Calculated properties

| formula | space group | case | functional | remark | result |
|---|---|---|---|---|---|
| tetragonal Fe2ZnSi | P4/mmm | - | MS-B86bl | - | total magnetic moment per atom 0.32 μB/atom |
| tetragonal V2FeCu5 | P-4m2 | - | DFT (LDA) | - | degree of spin polarisation around EF 5.83 %; largest atomic spin magnetic moment 1.129 μ_B |
| monoclinic NiIr2Se4 | C2/m | - | optB88-vdW | - | calculated energy gap 0.00 eV |
| orthorhombic hafnium(IV) sulfide (HfS2) | Pca21 | - | OFR2 | - | cell volume per atom 19.2 A^3/atom |
| orthorhombic InAl3As3Bi | Amm2 | - | hybrid DFT (HSE06) | - | calculated energy gap 0.70 eV |
| trigonal V2Nb3MoC4 | P3m1 | - | DFT (r2SCAN) | - | total magnetic moment per atom 0.00 μB/atom |
| Ag5Al4 | P-1 | - | SevenNet-0 (machine-learned potential) | - | compression modulus 91 GPa |
| monoclinic CaSi2O5 | C2/c | lattice fixed to that of CaGe2O5 | hybrid DFT (HSE06) | - | calculated energy gap 5.47 eV |
| hexagonal caesium manganese bromide (CsMnBr3) | P63/mmc | biaxial ε∥ = +2%, (0001) plane | PET-OMat-S (machine-learned potential) | not the ground state | E_strain 2.011 meV atom⁻¹; mean in-plane stress σ∥ (positive = tensile) 0.436 GPa |
| monoclinic C8H18N4O6 | P21/c | P = 2 GPa | r2SCAN+D3(BJ) | - | maximum distance from H to its first-shell neighbors 1.091 Å; (V − V0)/V0 -9.094 % |
| trigonal Ge2Ga2S5 | P-3m1 | - | DFT (LDA) | - | cell volume per atom 18.2 A^3/atom |
| rhombohedral Pt3AgSi6 | R-3m | - | MACE-MPA-0 (machine-learned potential) | - | min. optical phonon freq. at Γ (imag. as negative) -29.07 cm-1 |